Crystal & Symmetry & Method & Formation enthalpy [eV per atom] & experiment \\
\hline
AlV$_{4}$Se$_{8}$ & #216 & DFT-r2SCAN & -1.0 & - \\
LiSc4B4O2N & P-3m1 & DFT-PBEsol & -1.8 & - \\
CaAu2O4 & I41/a & DFT-r2SCAN & -1.2 & - \\
P$_{2}$O$_{5}$ & #92 & DFT-r2SCAN & -2.1 & P4O10 (phase not stated): formation enthalpy = -2984 kJ/mol (298 K) \\
Cs$_{2}$I$_{4}$O$_{11}$ & #1 & DFT-HSE06 & -0.6 & - \\
LaNb$_{7}$O$_{19}$ & #150 & r2SCANh & -3.0 & - \\
Pb$_{4}$HfSn$_{3}$O$_{12}$ & #146 & r2SCAN+rVV10 & -1.9 & - \\
Li$_{3}$NbO$_{4}$ & #217 & r2SCAN+rVV10 & -2.7 & - \\
Rb$_{2}$PtSe$_{2}$ & #71 & r2SCAN+rVV10 & -1.1 & - \\
Sc$_{4}$GaGe$_{3}$O$_{4}$ & #111 & DFT-r2SCAN & -2.3 & - \\
K$_{2}$Cu$_{3}$(SeO$_{3}$)$_{4}$ & #2 & DFT-r2SCAN & -1.0 & - \\
KTaSb$_{2}$O$_{6}$ & #205 & DFT-r2SCAN & -2.1 & - \\